{"formula": "BaAg2SiTe4", "sg": "I-42m", "xc": "r2SCAN+rVV10", "density [g/cc]": 5.88, "decomposition energy ΔE_d (compound minus competing phases) [meV atom⁻¹]": 16, "cohesive energy (E_coh) [eV per atom]": 3.54}
{"formula": "MgSiAs₂ (magnesium silicon arsenide)", "sg": "P4̄2c", "xc": "r2SCAN meta-GGA", "shear modulus [GPa]": 31, "elastic modulus [GPa]": 81}
{"formula": "Bi1 Pt2 Sb1 Sc2", "sg": "P4̄m2", "xc": "HSE06 hybrid DFT", "volume [Å^3/atom]": 22}
{"formula": "Ge1 K6 Na1 O8 V1", "sg": "P2₁", "case": "temperature: 300", "xc": "Boltzmann equation in r2SCAN", "average lattice thermal conductivity at 300 K (r2SCAN) [W m⁻¹ K⁻¹]": 0.69, "smallest eigenvalue of the κ_L tensor at 300 K (r2SCAN-BTE) [W m⁻¹ K⁻¹]": 0.62, "max-to-min anisotropy ratio of the phonon thermal conductivity at 300 K from r²SCAN BTE calculations": 1.26, "mean phonon Γ/ω at 300 K (r2SCAN BTE) [%]": 6.79, "proportion of κ_L due to wave-like phonon tunnelling at 300 K (Boltzmann equation, r2SCAN) [%]": 59.51}
{"formula": "Fe1 Ir5", "sg": "Cmmm", "xc": "phonons alone in PBEsol, with the spins held in order, at 300 K", "electron MFP for e-ph scattering ℓ_e-ph(300 K) [nm]": 5.2, "phonon-limited electrical resistivity at 300 K [μΩ-cm]": 18.10}
{"formula": "Te5S", "sg": "C2", "case": "temperature: 900, bands: hse06, carriers: electrons, doping: 19", "xc": "strained cells' stresses (r2SCAN+rVV10)", "longitudinal modulus used as AMSET input [GPa]": 42}
{"formula": "As2 Cu6 Rb1", "sg": "I4/mmm", "xc": "r2SCAN meta-GGA", "ρ_el-ph (T = 300 K, lowest-resistivity direction) [μΩ-cm]": 18.76, "electrical resistivity anisotropy ratio (max/min)": 17.68, "Ziman resistivity ρ_e-ph at T = 77 K (r²SCAN) [μΩ-cm]": 5.45, "r2SCAN relative temperature coefficient of the electron-phonon resistivity, d(ln ρ)/dT, at 300 K [% per K]": 0.348, "Drude mean free time of electrons at 300 K from the r2SCAN functional [fs]": 8.7, "intraband plasma energy at the r2SCAN level [eV]": 4.54}
{"formula": "Be1 Mg7 O40 Si16", "sg": "P2", "xc": "DD-r2SCANH", "calculated bandgap energy [eV]": 9.7}
{"formula": "SrBi2SnS5", "sg": "P3m1", "case": "gap: own, wavelength: 365, period: 100, width: 30, height: 150", "xc": "r2SCAN, with independent particles", "index of refraction of the film at 365 nm": 3.91, "film extinction coefficient at 365 nm": 2.23}
{"formula": "HfNb12O29", "sg": "I-4m2", "case": "(103) surface", "xc": "r2SCAN meta-GGA", "surface formation energy [J m-2]": 1.0}
{"formula": "Gd3 N4 Ru1", "sg": "Pmmm", "xc": "Meep, on r2SCAN", "extinction ratio of the wire grid at 193 nm [dB]": 34.6, "wire-grid polarizer transmittance at 193 nm [%]": 26}
{"formula": "Pb6Lu2O9", "sg": "Cccm", "xc": "r2SCAN meta-GGA", "density [g/cc]": 9.01, "decomposition energy ΔE_d (compound minus competing phases) [meV atom⁻¹]": 57, "cohesive energy (E_coh) [eV per atom]": 4.97}
{"formula": "Fe2Pd", "sg": "I4/mmm", "xc": "r2SCAN meta-GGA", "volume [Å^3/atom]": 13}
{"formula": "Ge1 Mg4 Ni1", "sg": "Cmce", "xc": "r2SCAN meta-GGA", "density [g/cc]": 3.34, "decomposition energy ΔE_d (compound minus competing phases) [meV atom⁻¹]": 25, "cohesive energy (E_coh) [eV per atom]": 2.77, "DOS at E_F [per eV per atom]": 0.22}
{"formula": "LuBiB₁₅C₁₁N₁₅H₂₆Te₃", "sg": "P1", "xc": "HSE06 with spin-orbit coupling", "bandgap calculated using HSE06 with SOC [eV]": 0.36, "HSE06 spin splitting at the valence band maximum [meV]": 0.000, "linear spin-splitting coefficient at the valence band maximum (HSE06) [eV Å]": 0.06, "HSE06 Rashba fraction of the VBM spin texture [%]": 50, "single-axis spin fraction at the valence band edge in HSE06 [%]": 100, "overall single-axis fraction of the VBM spin texture (HSE06) [%]": 52}
{"formula": "Mo6 S8 Zr1", "sg": "P1", "xc": "r2SCAN meta-GGA", "shear modulus [GPa]": 33, "elastic modulus [GPa]": 90}
{"formula": "Cl1 H3 I1 N1 Sn1", "sg": "P1̄", "xc": "HSE06 hybrid DFT", "calculated smallest direct gap [eV]": 3.61}
{"formula": "GeWO4", "sg": "C2/m", "xc": "HSE06 hybrid DFT", "calculated bandgap energy [eV]": 1.1}
{"formula": "Ga24 N26 O4 Zn7", "sg": "Imm2", "xc": "r2SCAN meta-GGA", "calculated bandgap energy [eV]": 1.3}
{"formula": "Al3 Ge2 Os2 Tc1", "sg": "P4/mmm", "xc": "r2SCAN meta-GGA", "bulk modulus K [GPa]": 213}
{"formula": "As1 Cu1 K2 S4", "sg": "Fddd", "xc": "r2SCAN meta-GGA", "density [g/cc]": 2.67, "decomposition energy ΔE_d (compound minus competing phases) [meV atom⁻¹]": 112, "cohesive energy (E_coh) [eV per atom]": 3.23}
{"formula": "Al1 K2 Na4 O3", "sg": "P1̄", "xc": "r2SCAN meta-GGA", "net magnetization [Bohr magnetons per atom]": 0.0}
{"formula": "ScBr₃ (scandium tribromide)", "sg": "R3̄", "xc": "r2SCAN+rVV10", "net magnetization [Bohr magnetons per atom]": 0.0}
{"formula": "Al3 B8", "sg": "Cmmm", "xc": "r2SCAN meta-GGA", "net magnetization [Bohr magnetons per atom]": 0.0}